According to LDA+SOC, SiSe2 (silicon diselenide) in Pa-3 has a DOS within ~0.4 eV of E_F of 0.407 states/eV per atom.
According to r2SCAN, W2InGaO8 in Imm2 (at 1.5 GPa) has a DOS within ~0.4 eV of E_F of 0.440 states/eV per atom.